Crystal & Case & Functional & Remark & Transition level above valence band of amorphous Al2O3 (+1/-1) [eV] \\
\hline
V_O + H near the interface of a-Al₂O₃ on a-SiO₂ & within non-crystalline Al₂O₃, 1.2 Å from interface no. 1 & TASK & one site in one model; the same calculation in HSE06 missed its lab check & 3.71 \\